formula  symmetry  case  measured  theory  result
tetragonal CaSnS2  P4/nmm  started as Pmn21  -  DFT (PBEsol)  mass per unit volume 3.985 g cm⁻³; mean nearest-neighbour (NN) spacing 2.821 Å; cell length a 4.029 Å; c-axis length 11.44 Å; minimum nearest-neighbour distance for Sn 2.849 Å
Ti2ZnNi3Al2  P-4m2  -  -  r2SCAN meta-GGA  mass per unit volume 6.261 g cm⁻³; mean nearest-neighbour (NN) spacing 2.546 Å; cell length a 4.184 Å; c-axis length 5.926 Å; ⟨d⟩ from the Zn site to its 8 NNs 2.593 Å
BaSrNCl  R3m  -  -  r2SCAN meta-GGA  mass per unit volume 4.505 g cm⁻³; mean nearest-neighbour (NN) spacing 2.791 Å; cell length a 3.980 Å; ⟨d⟩ from the N site to its 6 NNs 2.698 Å
tetragonal magnesium germanide  P4/nmm  -  Mg2Ge (Fm-3m): density 3.09 g/cm³ (298 K)  r2SCAN meta-GGA  mass per unit volume 3.300 g cm⁻³; mean nearest-neighbour (NN) spacing 2.701 Å; cell length a 4.197 Å; c-axis length 6.926 Å; ⟨d⟩ from the Ge site to its 9 NNs 2.874 Å
orthorhombic TiVW2N2  Imm2  -  -  r2SCAN meta-GGA  mass per unit volume 11.93 g cm⁻³; mean nearest-neighbour (NN) spacing 2.071 Å; cell length a 4.208 Å; b lattice parameter 4.210 Å; c-axis length 7.770 Å; ⟨d⟩ from the W site to its 3 NNs 2.101 Å
monoclinic Rb2NaRhI4Br2  C2/m  -  -  r2SCAN meta-GGA  mass per unit volume 4.161 g cm⁻³; mean nearest-neighbour (NN) spacing 2.816 Å; cell length a 13.43 Å; b lattice parameter 7.926 Å; c-axis length 7.311 Å; lattice parameter β (conventional cell) 98.66 °
Zn2Sc3InO8  R-3m  -  -  r2SCAN meta-GGA  mass per unit volume 4.993 g cm⁻³; mean nearest-neighbour (NN) spacing 2.050 Å; cell length a 6.214 Å; c-axis length 15.17 Å; ⟨d⟩ from the Sc site to its 6 NNs 2.115 Å
monoclinic Sr2CP2ClBr  Cm  -  -  HSE06 hybrid DFT  mass per unit volume 3.035 g cm⁻³; mean nearest-neighbour (NN) spacing 2.398 Å; cell length a 8.868 Å; b lattice parameter 5.302 Å; c-axis length 8.795 Å; lattice parameter β (conventional cell) 105.3 °